{"formula": "4H-silicon carbide", "case": "migration of the B_Si–V_Si pair, path: the lowest for long-range travel within one plane, charge 0", "xc": "DD-r2SCAN", "remark": "a rival form or path lies close; not checked against measurements", "migration volume ΔVm = ∂Em/∂P [Å³]": 14.4}
{"formula": "C-type scandia", "case": "C interstitial migration, path: the lowest for long-range travel, charge +4", "xc": "GGA-PBEsol", "remark": "a rival form or path lies close; not checked against measurements", "migration volume ΔVm = ∂Em/∂P [Å³]": -1.2, "dE_m/dε for in-plane biaxial strain, (001) plane (ε > 0 in tension, min. over orientations) [meV/%]": -84, "biaxial strain sensitivity of the activation energy for migration, (001) plane, tension positive, signed maximum over orientations [meV/%]": 74, "min. dE_m/dε over orientations (uniaxial stress ∥ [110], tensile ε > 0) [meV/%]": -45, "upper limit over orientations of the slope of hopping barrier versus tensile strain, uniaxial loading along [110] [meV/%]": 78}
{"formula": "HfO2", "sg": "Pca21", "case": "N migration by the interstitial mechanism, path: the lowest for long-range travel along one line, charge -3", "xc": "HSE", "remark": "depends on the cell's size; a rival form or path lies close; not checked against measurements", "migration volume ΔVm = ∂Em/∂P [Å³]": -2.8, "rate of change of the diffusion barrier with equibiaxial tensile strain in the (001) plane [meV/%]": 149, "strain sensitivity of the diffusion (migration) barrier, ∂Em/∂ε, uniaxial stress along [100], tension positive [meV/%]": 76}
{"formula": "bcc tantalum metal", "case": "migration of the Mn_Ta–V_Ta pair, path: the lowest for long-range travel", "xc": "GGA-PBEsol", "remark": "this method missed its lab check", "migration volume ΔVm = ∂Em/∂P [Å³]": 3.4, "dE_m/dε for in-plane biaxial strain, (110) plane (ε > 0 in tension, min. over orientations) [meV/%]": -54, "biaxial strain sensitivity of the activation energy for migration, (110) plane, tension positive, signed maximum over orientations [meV/%]": -29, "strain sensitivity of the diffusion (migration) barrier, ∂Em/∂ε, uniaxial stress along [100], tension positive [meV/%]": -11}
{"formula": "Si (silicon)", "case": "Ti interstitial migration, path: the lowest for long-range travel, charge 0", "xc": "HSE", "remark": "an unconfirmed saddle; the same calculation in r2SCAN missed its lab check", "migration volume ΔVm = ∂Em/∂P [Å³]": 10.3, "dE_m/dε for in-plane biaxial strain, (001) plane (ε > 0 in tension, min. over orientations) [meV/%]": -97, "biaxial strain sensitivity of the activation energy for migration, (001) plane, tension positive, signed maximum over orientations [meV/%]": -43, "min. dE_m/dε over orientations (uniaxial stress ∥ [110], tensile ε > 0) [meV/%]": -104, "upper limit over orientations of the slope of hopping barrier versus tensile strain, uniaxial loading along [110] [meV/%]": 13}
{"formula": "Mo (molybdenum)", "case": "migration of the Sn_Mo–V_Mo pair, path: the lowest for long-range travel", "xc": "r²SCAN", "remark": "the same calculation in PBEsol missed its lab check", "migration volume ΔVm = ∂Em/∂P [Å³]": 0.5, "dE_m/dε for in-plane biaxial strain, (110) plane (ε > 0 in tension, min. over orientations) [meV/%]": -56, "biaxial strain sensitivity of the activation energy for migration, (110) plane, tension positive, signed maximum over orientations [meV/%]": 57, "min. dE_m/dε over orientations (uniaxial stress ∥ [100], tensile ε > 0) [meV/%]": -10, "upper limit over orientations of the slope of hopping barrier versus tensile strain, uniaxial loading along [100] [meV/%]": 8}
{"formula": "Au (gold)", "case": "migration of the Co_Au–V_Au pair, path: the lowest for long-range travel", "xc": "GGA-PBEsol", "remark": "a rival form or path lies close; this method missed its lab check", "migration volume ΔVm = ∂Em/∂P [Å³]": 3.8, "dE_m/dε for in-plane biaxial strain, (111) plane (ε > 0 in tension, min. over orientations) [meV/%]": -37, "biaxial strain sensitivity of the activation energy for migration, (111) plane, tension positive, signed maximum over orientations [meV/%]": -15, "min. dE_m/dε over orientations (uniaxial stress ∥ [100], tensile ε > 0) [meV/%]": -50, "upper limit over orientations of the slope of hopping barrier versus tensile strain, uniaxial loading along [100] [meV/%]": 20}
{"formula": "Ge (germanium)", "case": "Ru interstitial migration, path: the lowest for long-range travel, charge 0", "xc": "DD-r2SCAN", "remark": "the same calculation in r2SCAN missed its lab check", "migration volume ΔVm = ∂Em/∂P [Å³]": 7.6, "dE_m/dε for in-plane biaxial strain, (001) plane (ε > 0 in tension, min. over orientations) [meV/%]": -69, "biaxial strain sensitivity of the activation energy for migration, (001) plane, tension positive, signed maximum over orientations [meV/%]": -24, "min. dE_m/dε over orientations (uniaxial stress ∥ [110], tensile ε > 0) [meV/%]": -47, "upper limit over orientations of the slope of hopping barrier versus tensile strain, uniaxial loading along [110] [meV/%]": -4}
{"formula": "θ-TaN", "sg": "P-6m2", "case": "B migration by the interstitial mechanism, path: the lowest for long-range travel within one plane", "xc": "r²SCAN", "remark": "a rival form or path lies close; not checked against measurements", "migration volume ΔVm = ∂Em/∂P [Å³]": -2.9, "rate of change of the diffusion barrier with equibiaxial tensile strain in the (001) plane [meV/%]": 144, "min. dE_m/dε over orientations (uniaxial stress ∥ [100], tensile ε > 0) [meV/%]": -51, "upper limit over orientations of the slope of hopping barrier versus tensile strain, uniaxial loading along [100] [meV/%]": 241}
{"formula": "GaN (gallium(III) nitride)", "case": "migration of the In_Ga–V_Ga pair, path: the lowest for long-range travel within one plane, charge -3", "xc": "HSE", "remark": "a rival form or path lies close; not checked against measurements", "migration volume ΔVm = ∂Em/∂P [Å³]": -2.9, "rate of change of the diffusion barrier with equibiaxial tensile strain in the (001) plane [meV/%]": 68, "min. dE_m/dε over orientations (uniaxial stress ∥ [100], tensile ε > 0) [meV/%]": -37, "upper limit over orientations of the slope of hopping barrier versus tensile strain, uniaxial loading along [100] [meV/%]": 131}
{"formula": "wurtzite AlN", "sg": "P63mc", "case": "Cr migration by the interstitial mechanism, path: the lowest for long-range travel within one plane, charge +3", "xc": "GGA-PBEsol", "remark": "a rival form or path lies close; not checked against measurements", "migration volume ΔVm = ∂Em/∂P [Å³]": 4.4}
{"formula": "Ru (ruthenium metal)", "case": "migration of the Ga_Ru–V_Ru pair, path: the lowest for long-range travel", "xc": "RPBE", "remark": "a rival form or path lies close; the same calculation in PBEsol missed its lab check", "migration volume ΔVm = ∂Em/∂P [Å³]": 2.2, "rate of change of the diffusion barrier with equibiaxial tensile strain in the (001) plane [meV/%]": -65, "min. dE_m/dε over orientations (uniaxial stress ∥ [100], tensile ε > 0) [meV/%]": -58, "upper limit over orientations of the slope of hopping barrier versus tensile strain, uniaxial loading along [100] [meV/%]": 43}
{"formula": "alpha-aluminum oxide", "case": "Ru interstitial migration, path: the lowest for long-range travel within one plane, charge +1", "xc": "HSE", "remark": "a rival form or path lies close; not checked against measurements", "migration volume ΔVm = ∂Em/∂P [Å³]": 4.1}
{"formula": "alpha-Ti", "sg": "P63/mmc", "case": "H migration by the interstitial mechanism, path: the lowest for long-range travel", "xc": "GGA-PBEsol", "remark": "a rival form or path lies close; this method missed its lab check", "migration volume ΔVm = ∂Em/∂P [Å³]": 1.8, "rate of change of the diffusion barrier with equibiaxial tensile strain in the (001) plane [meV/%]": -2, "min. dE_m/dε over orientations (uniaxial stress ∥ [100], tensile ε > 0) [meV/%]": -11, "upper limit over orientations of the slope of hopping barrier versus tensile strain, uniaxial loading along [100] [meV/%]": 20}
{"formula": "GaP (gallium(III) phosphide)", "case": "As interstitial migration, path: the lowest for long-range travel, charge -1", "xc": "r²SCAN", "remark": "a rival form or path lies close; not checked against measurements", "migration volume ΔVm = ∂Em/∂P [Å³]": -0.7, "dE_m/dε for in-plane biaxial strain, (001) plane (ε > 0 in tension, min. over orientations) [meV/%]": -41, "biaxial strain sensitivity of the activation energy for migration, (001) plane, tension positive, signed maximum over orientations [meV/%]": 95, "min. dE_m/dε over orientations (uniaxial stress ∥ [110], tensile ε > 0) [meV/%]": -26, "upper limit over orientations of the slope of hopping barrier versus tensile strain, uniaxial loading along [110] [meV/%]": 120}
{"formula": "InGaZnO4", "sg": "P2/m", "case": "S migration by the interstitial mechanism, with its cations ordered, path: the lowest for long-range travel along one line, charge 0", "xc": "r²SCAN", "remark": "a rival form or path lies close; not checked against measurements", "migration volume ΔVm = ∂Em/∂P [Å³]": 1.2, "rate of change of the diffusion barrier with equibiaxial tensile strain in the (001) plane [meV/%]": 62, "strain sensitivity of the diffusion (migration) barrier, ∂Em/∂ε, uniaxial stress along [100], tension positive [meV/%]": 144}
{"formula": "Nb (niobium metal)", "case": "migration of the Mo_Nb–V_Nb pair, path: the lowest for long-range travel", "xc": "GGA-PBEsol", "remark": "a rival form or path lies close; an unconfirmed saddle; this method missed its lab check", "migration volume ΔVm = ∂Em/∂P [Å³]": 0.2}
{"formula": "C54 titanium disilicide", "sg": "No. 70", "case": "migration of the Ta_Ti–V_Ti pair, path: the lowest for long-range travel", "xc": "r²SCAN", "remark": "a rival form or path lies close; not checked against measurements", "migration volume ΔVm = ∂Em/∂P [Å³]": 9.9, "rate of change of the diffusion barrier with equibiaxial tensile strain in the (001) plane [meV/%]": -133, "strain sensitivity of the diffusion (migration) barrier, ∂Em/∂ε, uniaxial stress along [100], tension positive [meV/%]": -28}
{"formula": "zincblende zinc sulphide", "sg": "No. 216", "case": "P interstitial migration, path: the lowest for long-range travel, charge -1", "xc": "HSE", "remark": "a rival form or path lies close; not checked against measurements", "migration volume ΔVm = ∂Em/∂P [Å³]": 0.6, "dE_m/dε for in-plane biaxial strain, (001) plane (ε > 0 in tension, min. over orientations) [meV/%]": -39, "biaxial strain sensitivity of the activation energy for migration, (001) plane, tension positive, signed maximum over orientations [meV/%]": 57, "min. dE_m/dε over orientations (uniaxial stress ∥ [110], tensile ε > 0) [meV/%]": -34, "upper limit over orientations of the slope of hopping barrier versus tensile strain, uniaxial loading along [110] [meV/%]": 63}
{"formula": "Ag (elemental silver)", "case": "migration of the Zr_Ag–V_Ag pair, path: the lowest for long-range travel", "xc": "GGA-PBEsol", "remark": "a rival form or path lies close; this method missed its lab check", "migration volume ΔVm = ∂Em/∂P [Å³]": 0.6, "dE_m/dε for in-plane biaxial strain, (111) plane (ε > 0 in tension, min. over orientations) [meV/%]": -28, "biaxial strain sensitivity of the activation energy for migration, (111) plane, tension positive, signed maximum over orientations [meV/%]": 19, "min. dE_m/dε over orientations (uniaxial stress ∥ [100], tensile ε > 0) [meV/%]": -64, "upper limit over orientations of the slope of hopping barrier versus tensile strain, uniaxial loading along [100] [meV/%]": 31}
{"formula": "quartz (silicon dioxide)", "sg": "No. 154", "case": "K interstitial migration, path: the lowest for long-range travel along one line, charge +1", "xc": "GGA-PBEsol", "remark": "depends on the cell's size; not checked against measurements", "migration volume ΔVm = ∂Em/∂P [Å³]": 4.0, "rate of change of the diffusion barrier with equibiaxial tensile strain in the (001) plane [meV/%]": -24, "min. dE_m/dε over orientations (uniaxial stress ∥ [100], tensile ε > 0) [meV/%]": -54, "upper limit over orientations of the slope of hopping barrier versus tensile strain, uniaxial loading along [100] [meV/%]": 21}
{"formula": "monoclinic HfZrO4 (HZO)", "sg": "No. 7", "case": "Ag interstitial migration, an ordered alloy, path: the lowest for long-range travel along one line, charge +1", "xc": "GGA-PBEsol", "remark": "a rival form or path lies close; not checked against measurements", "migration volume ΔVm = ∂Em/∂P [Å³]": 2.7, "rate of change of the diffusion barrier with equibiaxial tensile strain in the (001) plane [meV/%]": -126, "strain sensitivity of the diffusion (migration) barrier, ∂Em/∂ε, uniaxial stress along [100], tension positive [meV/%]": -85}
{"formula": "cubic diamond (carbon)", "case": "Fe interstitial migration, path: the lowest for long-range travel, charge +1", "xc": "r²SCAN", "remark": "this method missed its lab check", "migration volume ΔVm = ∂Em/∂P [Å³]": 1.5, "dE_m/dε for in-plane biaxial strain, (001) plane (ε > 0 in tension, min. over orientations) [meV/%]": -148, "biaxial strain sensitivity of the activation energy for migration, (001) plane, tension positive, signed maximum over orientations [meV/%]": -41, "min. dE_m/dε over orientations (uniaxial stress ∥ [110], tensile ε > 0) [meV/%]": -103, "upper limit over orientations of the slope of hopping barrier versus tensile strain, uniaxial loading along [110] [meV/%]": 63}
{"formula": "CaF2", "sg": "Fm-3m", "case": "H migration by the interstitial mechanism, path: the lowest for long-range travel, charge -1", "xc": "GGA-PBEsol", "remark": "a rival form or path lies close; not checked against measurements", "migration volume ΔVm = ∂Em/∂P [Å³]": 4.4, "dE_m/dε for in-plane biaxial strain, (001) plane (ε > 0 in tension, min. over orientations) [meV/%]": -59, "biaxial strain sensitivity of the activation energy for migration, (001) plane, tension positive, signed maximum over orientations [meV/%]": -22, "min. dE_m/dε over orientations (uniaxial stress ∥ [110], tensile ε > 0) [meV/%]": -22, "upper limit over orientations of the slope of hopping barrier versus tensile strain, uniaxial loading along [110] [meV/%]": -1}